PBEsol run on As1 K2 P1 Zn2 in P-6m2 (remark: without LO-TO splitting) finished: top optical phonon = 294 cm-1